Calculated properties

| formula | symmetry | case | method | remark | mean electron effective mass [electron masses] |
|---|---|---|---|---|---|
| rutile-type F2Ni | - | -0.8% biaxial strain parallel to (001) | PBEsol | - | 2.13 |
| MgZnSn4O10 | Amm2 | +1% biaxial strain in the (001) plane | r²SCAN | - | 0.27 |
| Sc3Si2N3O4 | I-4m2 | - | SCAN | - | 0.71 |
| MnHfO3 | R3c | +1.5% biaxial strain in the (0001) plane, other dimensions held | PBE | - | 0.82 |
| AgBr4Li3 | R-3m, rhombohedral | - | PBEsol | - | 0.35 |
| Se2SnSr | R-3m, rhombohedral | - | LDA (VWN) | - | 0.20 |
| BiSbSeTe2 | - | 2D sheet | r²SCAN | - | 0.11 |
| C3Si2Sn | P3m1, trigonal | - | PBEsol | - | 0.31 |
| GeHfO4 | P-4m2, tetragonal | - | LDA | - | 0.23 |
| Al2S2Te | I41md, tetragonal | - | r²SCAN | - | 0.50 |
| Al3InN4 | P3m1, trigonal | - | PBEsol | - | 0.25 |
| P4S5 | P21/m, monoclinic | - | rev-vdW-DF2 | doubtful | 0.80 |
| C5GeSi4 | P3m1, trigonal | - | PBEsol | - | 0.36 |
| Al2TaNbO8 | Immm | - | PBE | - | 0.91 |
| BiGaO3 | R3c, rhombohedral | -2.25% biaxial strain parallel to (0001) | WC | - | 0.55 |
| HfSnO4 | Pmmm | on the lattice of HfTiO4 | LDA | - | 0.36 |